1. Pd_4 on the α-cristobalite SiO2(101) surface, surface F concentration 4.9 nm⁻², minimum-energy configuration found, non-reacted with the surface: DFT-PBEsol (remark: the same calculation in r2SCAN+rVV10 missed its lab check) energy per atom relative to the bulk metal 2.36 eV, binding energy per atom against free atoms (positive if bound) 2.08 eV, energy to split into adsorbed clusters of 2 and 2 atoms 3.26 eV
2. Ru 2-mer on Si(111) with a complete CH3 termination of one CH3 on every top Si atom, minimum-energy configuration found, non-reacted with the surface: r2SCAN+rVV10 (remark: this method missed its lab check; an atom lies within the surface; the lowest form lies wholly beneath the top layer; the flat form isn't level) energy per atom relative to the bulk metal 1.46 eV, binding energy per atom against free atoms (positive if bound) 5.21 eV